DFT results

At the r2SCAN+D3(BJ) level, ScF3 (Pm-3m) shows a static relative permittivity of 7.4. At the PBEsol level, MnZn2CoSe4 (P-42m) (remark: doubtful) shows a mixing enthalpy with respect to P-43m MnCo3Se4 and P-43m MnZn3Se4 of 57.42 meV/atom, a νH of 0.243, a longitudinal wave velocity of the polycrystalline aggregate of 3.209 km s⁻¹, a transverse wave speed cT in a polycrystalline solid of 1.870 km s⁻¹ and a Debye temperature (elastic) of 223.1 K. According to PBEsol, TaZrC (P31m, no. 157) (constrained to the TaNbC lattice) has a calculated energy gap of 0.00 eV. At the AM05 level, RuPtO4 (Cmmm, no. 65) shows a density of states N(E) averaged over approximately EF ± 0.2 eV of 0.639 states/eV per atom. At the HISS level, ZrAlSe (P4/nmm, no. 129) shows a density of states N(E) averaged over approximately EF ± 0.2 eV of 0.251 states/eV per atom. At the GAM level, ScAlN2 (R-3m, no. 166) (at 7.5 gigapascals) shows a mean atomic volume of 9.7 Å³/atom. According to PET-OMat-S (machine-learned potential), ZrTi2Ni3Si3 (P3m1, no. 156) has a GH of 90.20 GPa, an aggregate Young's modulus Y (VRH) of 227.6 GPa, an elastic stiffness c11 of 282.5 GPa, an elastic stiffness c12 of 98.10 GPa, an elastic stiffness c13 of 101.4 GPa and an elastic stiffness c33 of 266.7 GPa. According to SevenNet-0 (machine-learned potential), NbRhPtPd (I-4m2, no. 119) has an E_f of -0.56 eV atom⁻¹. At the PBEsol level, HfZrMo2Ge2 (I4mm, no. 107) shows a bulk elastic modulus of 173 GPa. At the r2SCAN level, Pt4AuCuSn2 (Amm2, no. 38) shows a mean atomic volume of 16.4 Å³/atom. According to rVV10, Hf2NbTe2 (I4/mmm, no. 139) (remark: without LO-TO splitting) has a highest Γ-point phonon frequency of 219 cm-1. At the r2SCAN level, ZnHg3Te4 (Amm2, no. 38) shows a wavenumber of the lowest-lying optical phonon at the Brillouin zone centre (negative if imaginary) of 13.91 cm-1. At the r2SCAN level, NbAg4 (I4/m, no. 87) ((001) biaxial strain, ε = -1%) shows a wavenumber of the lowest-lying optical phonon at the Brillouin zone centre (negative if imaginary) of 114.4 cm-1. At the HSE06 level, Ni5Pd (R32, no. 155) shows a wavenumber of the lowest-lying optical phonon at the Brillouin zone centre (negative if imaginary) of 107.9 cm-1. According to HSEsol, CoCu2In (P4/mmm, no. 123) (constrained to the PdCu2In lattice) has a density of states N(E) averaged over approximately EF ± 0.2 eV of 0.256 states/eV per atom, a spin polarization near EF of -9.73 % and a max. atomic spin moment ms of 2.046 Bohr magnetons. According to r2SCAN, Cs3TlIn2O6 (C2/m, no. 12) has a mean atomic volume of 17.4 Å³/atom.